Simulation summary

N2 adsorbed on bare bixbyite Y2O3(111), coverage 0.52 per nm², intact by r²SCAN+rVV10 => length of the shortest adsorbate-to-surface N-Y bond 2.75 Å, largest Δr(N–N) upon adsorption 0.001 Å
Sr3Ti2O7 in the Ruddlesden-Popper structure with potassium on strontium sites and tantalum on titanium sites (2 K and 2 Ta in 2 formula units), lowest arrangement found, stress-free, space group C2, the ideal Ruddlesden-Popper cell's axes a ≤ b by PBEsol on r²SCAN+rVV10 geometries (remark: not checked against measurements) => mean Born dynamical charge of tantalum in the a direction 7.75 e, bb component of the Born effective charge tensor averaged over Ta sites 7.75 e, average dynamical effective charge of tantalum in the c direction 5.91 e, mean Born dynamical charge of titanium in the a direction 6.59 e, bb component of the Born effective charge tensor averaged over Ti sites 6.58 e, average dynamical effective charge of titanium in the c direction 5.10 e
AlN in the flat-layer P6_3/mmc-type hexagonal structure (planarity imposed), 8.33% of cation sites occupied by La, +2% biaxial strain relative to the wurtzite phase's (0001) plane, one Al44La4N48 SQS cell by HSE06 on r²SCAN+rVV10 geometries (remark: not checked against measurements) => highest occupied eigenvalue with the wurtzite film's set to zero (anion alignment) 0.82 eV, anion-aligned CBM shift from the wurtzite film 0.21 eV
InN, silicon on the indium site, chemical potentials referenced to the elemental phases by r²SCAN with HSE06 band edges (remark: an unsure finite-size correction; not checked against measurements) => defect formation energy at mid-gap -3.41 eV, q minimizing the formation energy E_f(q) at EF = Eg/2 above the VBM 1 e
α-cristobalite SiO2(101) surface with 4.9 single silanol groups per nm², band of the Si-O stretch of OH bonded to Si (mixed with the bend of OH bonded to Si; motion of the slab's own bonds; 5 modes per cell) at the reacting site before the step O-H* + Hf(OMe)4 → O-Hf(OMe)3* + MeOH, A_cell = 1.6 nm² by r²SCAN+rVV10 (remark: such values missed their lab check in r2SCAN+rVV10) => intensity-weighted mean harmonic frequency 916 1/cm, harmonic band position after H → D exchange 887 1/cm
Pca2_1 Hf0.5Zr0.5O2:Si with 3.12% Si on the cation sublattice and 3.12% uncompensated O vacancies on the O sublattice, fully relaxed, one Zr16Hf15SiO62 special quasirandom structure (SQS), single-domain, x_1 along the long axis and x_3 along P, with P referenced to fluorite by DFT-HSE06 (remark: not checked against measurements) => d33 -1.0 pm/V, d31 -4.2 pm/V, d32 -3.1 pm/V, d15 -3.4 pm/V, d24 5.9 pm/V, effective piezoelectric coefficient d33,f of a clamped film along c -2.98 pm/V
Li4RhH4 (I4/m), cell and coordinates from the r²SCAN meta-GGA by LAK + Boltzmann transport with a constant mean free path (remark: the same calculation in r2SCAN missed its lab check; a component's sign depends on the scattering that is assumed) => low-field ordinary Hall constant at 295 K for a field applied along the a direction (positive if hole-like) -0.527 ×10⁻¹⁰ m³/C, normal Hall coefficient at 295 K in a weak magnetic field parallel to c (negative for n-type conduction) -9.76 ×10⁻¹⁰ m³/C, ordinary ⟨RH⟩ (295 K, B → 0, orientation average) -3.60 ×10⁻¹⁰ m³/C
graphene-adsorbed W(CO)6 (free-standing sheet, no substrate), molecular adsorption, coverage 0.77 nm⁻² by r²SCAN+rVV10 => net QTAIM charge of the adsorbate -0.02 e, change in surface work function due to the adsorbate 0.02 eV
monoclinic HfO2 (P21/c), fluorine on the oxygen site paired with nitrogen on the oxygen site, charge +1, spin 1/2, on the O site with 3 Hf at a mean 2.08 Å and the O site with 3 Hf at a mean 2.08 Å, about C1 symmetry, nucleus: Hf with 6 O at 2.03 to 2.24 Å and 1 N at 2.18 Å, 2.18 Å from the atom with the most spin by DFT-HSE06 (remark: this charge is never the stable one; the isotropic part lacks core polarization) => hafnium-177 hyperfine interaction tensor eigenvalue closest to zero -18.6 MHz, ¹⁷⁷Hf HFC principal value Aii (second largest in magnitude) -18.9 MHz, ¹⁷⁷Hf principal hyperfine coupling constant (largest in magnitude) -20.4 MHz
a-HfF4, reaction HfCl2* + F* + SiCl4(g) → HfCl3* + SiFCl3(g) at a top Hf atom (originally bonded to 6 F), A = 1.39 nm² per surface cell by rev-vdW-DF2//r²SCAN+rVV10 (remark: not checked against measurements; a state may be metastable; one site of one small amorphous model) => ΔE_uptake of the ligand -0.07 eV
amorphous In-Ga-Zn oxide (In:Ga:Zn = 2:1:1), O atom (bonded to 3 In and 1 Zn; to 2 In and 1 Zn without the defect; 3.61 Å from the defect) at interstitial H (charge -1; as a hydroxyl; nearest metals Ga at 2.4 Å, In at 2.7 Å, In at 2.7 Å, In at 2.8 Å and In at 2.8 Å) by LAK on r²SCAN geometries (remark: such values missed their lab check; a learned potential made the glass; metals trap two of the electrons, and in HSE06 such forms are almost never as stable as charge +1) => oxygen-17 quadrupolar coupling C_Q 3.57 MHz
S atom elimination from MoS2 upon gas-phase electron capture to leave the MoS⁻ anion by PBE0-D3(BJ)//ωB97X-D3(BJ) (remark: not checked against measurements) => Eth (thermochemical, 0 K) 2.98 eV